Computed values

Ru at the Σ5 (001) twist grain boundary in fcc Ir, one solute atom per 0.74 nm² by r2SCAN (remark: this method missed its lab check) -> segregation energy at the most stable site, relative to a substitutional site in bulk Ir (negative = favorable segregation) -0.05 eV